Calculated properties

GaAlO3 [R32, No. 155], +1.2% uniaxial strain along [0001] | GGA-PBE | atomic volume 9.5 Å^3/atom